DFT results

1. Heusler YCu2In(110) slab, film 9.2 angstroms in thickness: HISS computed band gap 0.0 eV
2. rhombohedral Sr2AsCl(10-10) slab (R-3m), film 7.7 angstroms in thickness: r²SCAN+D3(BJ)+SOC computed band gap 0.0 eV
3. BaHfAs2 (P63/mmc), (11-20) surface, 4.0 Å film: DFT (PBEsol) computed band gap 0.9 eV
4. tetragonal VFeGa (I4mm): hybrid DFT (HSE06) computed band gap 0.0 eV
5. tetragonal LaRuGe(100) slab (P4/nmm), film 8.6 angstroms in thickness: DFT (LDA) computed band gap 0.0 eV
6. hexagonal VRu3(0001) slab (P63/mmc), film 8.4 angstroms in thickness: r²SCAN+SOC computed band gap 0.0 eV
7. Pt2AuZn7 (P3m1), (11-20) surface, 4.3 Å film: hybrid DFT (HSE06) computed band gap 0.0 eV
8. orthorhombic Ba5Sr3Ca2Zn2 (Imm2): r²SCAN+SOC computed band gap 0.0 eV
9. tetragonal La2Pd2In(100) slab (P4/mbm), film 11.7 angstroms in thickness: DFT (r2SCAN) computed band gap 0.0 eV
10. tetragonal Mg5Pt3(101) slab (I4/mcm), film 11.7 angstroms in thickness: HSE12s computed band gap 0.0 eV
11. tetragonal AuGaSe2(101) slab (P42/m), film 13.2 angstroms in thickness: HSEsol computed band gap 3.0 eV
12. CaCu9Cd2, (100)-oriented slab, ca. 8 Å thick, outermost cadmium exchanged for silver: hybrid DFT (HSE06) computed band gap 0.0 eV
13. tetragonal Zr5AlPb2(101) slab (I4/mcm), film 12.3 angstroms in thickness: DFT (r2SCAN) computed band gap 0.0 eV
14. rhombohedral V2IrC (R3m): DFT (PBEsol) computed band gap 0.0 eV
15. monoclinic AlB3PSbAs2 (Cm): hybrid DFT (HSE06) (remark: doubtful) computed band gap 0.2 eV
16. monoclinic Co2Cu5(100) slab (C2/m), film 8.2 angstroms in thickness: r²SCAN+rVV10 computed band gap 0.0 eV